Computed values

[DFT (r2SCAN)] Ga2HfO5 [C2/m], temperature: 300: maximum directional lattice thermal conductivity at room temperature from the Boltzmann transport equation with r2SCAN = 13.24 W/m·K, r2SCAN-BTE orientationally averaged lattice thermal conductivity at room temperature in the isotopically pure limit = 7.95 W/m·K, 4-phonon to total scattering rate ratio for heat-carrying modes (phonon BTE, r2SCAN, 300 K) = 6.8 %, mean free path above which phonons carry half of the heat at room temperature (Boltzmann transport, r²SCAN) = 38.1 nm, κL along a at room temperature (BTE, r2SCAN) = 4.24 W/m·K, b-axis lattice thermal conductivity at room temperature from the Boltzmann transport equation with r2SCAN = 13.24 W/m·K
[DFT (r2SCAN)] GaGeP [P3m1], temperature: 300: maximum directional lattice thermal conductivity at room temperature from the Boltzmann transport equation with r2SCAN = 45.05 W/m·K, r2SCAN-BTE orientationally averaged lattice thermal conductivity at room temperature in the isotopically pure limit = 43.34 W/m·K, 4-phonon to total scattering rate ratio for heat-carrying modes (phonon BTE, r2SCAN, 300 K) = 8.0 %, mean free path above which phonons carry half of the heat at room temperature (Boltzmann transport, r²SCAN) = 295.0 nm, κL along a at room temperature (BTE, r2SCAN) = 45.05 W/m·K, b-axis lattice thermal conductivity at room temperature from the Boltzmann transport equation with r2SCAN = 45.05 W/m·K